Simulation summary

When Li2Mn2O5 (P-1, no. 2) is calculated with DFT-r2SCAN, the ρ_calc is 4.16 g cm⁻³ and the cohesive energy per atom is 4.78 eV per atom.

We ran r2SCAN+rVV10 on Sc2Se3 (Fddd, no. 70) and found that its ρ_calc is 4.55 g cm⁻³, its energy relative to competing phases is -99 meV/atom and its cohesive energy per atom is 5.28 eV per atom. When it is measured, the density is 4.55 g/cm³ (Sc2S3 type, orthorhombic, 298 K) and the cohesive energy is 4.91 eV per atom (heats of formation).

We ran DFT-r2SCAN on ZrPS (P4/nmm, no. 129) (nonmagnetic calculation) and found that its ρ_calc is 5.02 g cm⁻³, its cohesive energy per atom is 5.42 eV per atom and its N(EF) is 0.315 per eV per atom.

When ScMgIn (P3m1) is calculated with DFT-r2SCAN, the ρ_calc is 4.60 g cm⁻³, the energy relative to competing phases is 42 meV/atom, the cohesive energy per atom is 3.06 eV per atom and the N(EF) is 0.51 per eV per atom.

We ran DFT-PBE on LiOsRh2 (Imm2) and found that its ρ_calc is 12.25 g cm⁻³, its energy relative to competing phases is 142 meV/atom, its cohesive energy per atom is 5.34 eV per atom and its N(EF) is 0.74 per eV per atom.

We ran r2SCAN+U on Ag3NiF6 (P4/mmm, no. 123) and found that its ρ_calc is 5.82 g cm⁻³ and its energy relative to competing phases is 88 meV/atom.

We ran r2SCAN+rVV10 on CsMn4PSe3 (Amm2, no. 38) and found that its ρ_calc is 4.02 g cm⁻³, its energy relative to competing phases is 72 meV/atom and its cohesive energy per atom is 3.83 eV per atom.

When CaSiP2 (Fdd2, no. 43) is calculated with r2SCAN+rVV10, the ρ_calc is 2.50 g cm⁻³, the energy relative to competing phases is 22 meV/atom and the cohesive energy per atom is 4.34 eV per atom.

When BaPbUO6 (Cmcm, no. 63) is calculated with DFT-r2SCAN, the ρ_calc is 8.23 g cm⁻³, the energy relative to competing phases is 157 meV/atom, the cohesive energy per atom is 5.50 eV per atom and the N(EF) is 0.05 per eV per atom.

When LiSbS2 (R-3m, no. 166) is calculated with rev-vdW-DF2, the ρ_calc is 3.95 g cm⁻³ and the energy relative to competing phases is 14 meV/atom.

When YB2C2 (P4/mbm) is calculated with DFT-r2SCAN, the ρ_calc is 4.39 g cm⁻³, the energy relative to competing phases is -48 meV/atom, the cohesive energy per atom is 6.88 eV per atom and the N(EF) is 0.18 per eV per atom.

When LaRhZn2 (Pnma, no. 62) (nonmagnetic calculation) is calculated with DFT-r2SCAN, the ρ_calc is 7.87 g cm⁻³, the cohesive energy per atom is 3.71 eV per atom and the N(EF) is 0.231 per eV per atom.

When ZnIn2S4 (P-3m1, no. 164) is calculated with r2SCAN+rVV10, the ρ_calc is 4.35 g cm⁻³ and the cohesive energy per atom is 3.48 eV per atom. When ZnIn2S4 (layered hexagonal) is measured, the density is 4.38 g/cm³.

When AgCrF6 (R-3) is calculated with r2SCAN+U, the ρ_calc is 4.58 g cm⁻³ and the energy relative to competing phases is 19 meV/atom.

We ran r2SCAN+U on TiCl3 (P-1, no. 2) and found that its ρ_calc is 2.49 g cm⁻³ and its energy relative to competing phases is -104 meV/atom. Experimentally, TiCl3 (hexagonal) has a density of 2.64 g/cm³ (298 K).

When Li2C2O4 (C2/m, no. 12) is calculated with DFT-r2SCAN, the ρ_calc is 2.05 g cm⁻³, the energy relative to competing phases is 71 meV/atom and the cohesive energy per atom is 5.42 eV per atom.

We ran DFT-r2SCAN on Co2NiGe2 (P-6m2, no. 187) and found that its ρ_calc is 8.29 g cm⁻³, its energy relative to competing phases is 72 meV/atom, its cohesive energy per atom is 4.45 eV per atom and its N(EF) is 0.32 per eV per atom.

When LuHfOs2 (Fm-3m, no. 225) (nonmagnetic calculation) is calculated with DFT-r2SCAN, the ρ_calc is 17.35 g cm⁻³, the cohesive energy per atom is 7.23 eV per atom and the N(EF) is 0.53 per eV per atom.

We ran DFT-r2SCAN on CaV2N2 (R-3m, no. 166) and found that its ρ_calc is 4.81 g cm⁻³, its energy relative to competing phases is 211 meV/atom, its cohesive energy per atom is 5.21 eV per atom and its N(EF) is 0.25 per eV per atom.

We ran r2SCAN+U on CsMnF4 (P4/mbm, no. 127) and found that its ρ_calc is 4.42 g cm⁻³ and its energy relative to competing phases is 1 meV/atom.

When Ba2CuSnO5 (P4/mmm, no. 123) is calculated with r2SCAN+rVV10, the ρ_calc is 6.77 g cm⁻³, the energy relative to competing phases is 42 meV/atom and the cohesive energy per atom is 5.15 eV per atom.

We ran r2SCAN+rVV10 on GdTeCl (Pmmn) and found that its ρ_calc is 5.26 g cm⁻³, its energy relative to competing phases is 61 meV/atom and its cohesive energy per atom is 4.75 eV per atom.

When TlCoF4 (P4/mbm, no. 127) is calculated with r2SCAN+U, the ρ_calc is 6.29 g cm⁻³ and the energy relative to competing phases is 69 meV/atom.

We ran DFT-r2SCAN on LuPt2Al (P63/mmc, no. 194) and found that its ρ_calc is 13.70 g cm⁻³, its energy relative to competing phases is 16 meV/atom, its cohesive energy per atom is 6.10 eV per atom and its N(EF) is 0.54 per eV per atom.